Calculated properties

At the HSE06 level, Au1 Br1 Cl1 Cs4 I1 (space group P2/m, monoclinic) (remark: doubtful: it includes the strain energy of another functional's geometry) shows an energy of mixing from Cs4AuBr2Cl and Cs4AuI2Cl in the P2/m structure of -0.973 meV/atom.